crystal  space group  system  method  result
Co$_2$Rh  I4/mcm  fixed Co$_2$Cu cell  PBEsol  mean NN distance 2.167 Å; mean Rh-site bond distance (CN = 10) 2.378 Å
NiAl3  R-3m  +1.5% uniaxial strain along [0001], other dimensions held  PBE  mean NN distance 2.573 Å; minimum first-shell coordination distance d$_{min}$ of Al 2.483 Å; longest Al bond length in the first coordination shell 2.863 Å
Zn$_2$SeTe  P3m1  (0001) in-plane biaxial strain of +3%, no out-of-plane cell relaxation  PBEsol  mean NN distance 2.530 Å; minimum first-shell coordination distance d$_{min}$ of Te 2.627 Å; longest Te bond length in the first coordination shell 2.655 Å
Ti2WRu3  Cmmm  -1.5% uniaxial strain along [100], other dimensions held  PBE  mean NN distance 2.650 Å; minimum first-shell coordination distance d$_{min}$ of Ti 2.651 Å; longest Ti bond length in the first coordination shell 2.665 Å